formula; symmetry; case; experiment; functional; result
monoclinic GaMoO₃; C2/c, no. 15; -; -; r²SCAN+U; "site magnetic moment (max.) 1.76 μ_B; μ_0M_s 0.00 T"
LaPdCuGa2; P4/nmm; -; -; DFT (r2SCAN); calculated E_gap 0.00 eV
pyrochlore Pt₂In₂O₇; -; -; -; DFT (r2SCAN); bulk modulus B 222 GPa
(041)-oriented monoclinic K₄(CO₃)₂·3H₂O surface; C2/c, no. 15; -; -; DFT (r2SCAN); E_vac − E_VBM 4.12 eV
Y2MgNi2; P4/mbm; (110) surface, no spin; -; DFT (r2SCAN); vacuum work function 3.30 eV
HfCo3; Pm-3m; -; HfCo3 (C15, Fd-3m): saturation moment per atom = 0.09 μB; DFT (r2SCAN); magnetization M 0.70 μB per atom
orthorhombic SrCd₂; Imma, no. 74; neutral V_Sr; -; DFT (r2SCAN); vacancy-induced Δμ_tot 0.00 μ_B
monoclinic ordered Sn₀.₅Ge₀.₅Te; Pm, no. 6; -; -; the study of doping limits (r²SCAN+rVV10, against HSE06's band edges); "n-type doping limit below the CBM 0.57 eV; p-type doping limit relative to the valence band maximum -0.74 eV; lower of the two doping limits, each measured into the gap from its band edge -0.74 eV"